Computed values

At the r²SCAN+rVV10 level, the band of the Si-H stretch of SiH bonded to three Si (2 modes per cell) at the reacting site before the step Si-H* + SiMe3Cl → Si-SiMe3* + HCl on Si(100)-(2×1), with one H on each dimer atom (1.2 nm² cell) shows a d_avg of the bonds involved in the stretching mode of 1.493 Å and a longitudinal interatomic force constant (Cartesian IFC) of the bond of 16.1 eV/Å². At the r²SCAN+rVV10 level, the band of the antisymmetric C-H stretch of CH3 bonded to C (5 modes per cell) at the reacting site after the step N-H* + Hf(NEtMe)4 → N-Hf(NEtMe)3* + HNEtMe on α-cristobalite SiO2(101) with 4.9 NH2 per nm² (1.6 nm² cell) (remark: one of several forms of this termination; the product may have lower forms) shows a d_avg of the bonds involved in the stretching mode of 1.094 Å and a longitudinal interatomic force constant (Cartesian IFC) of the bond of 29.6 eV/Å².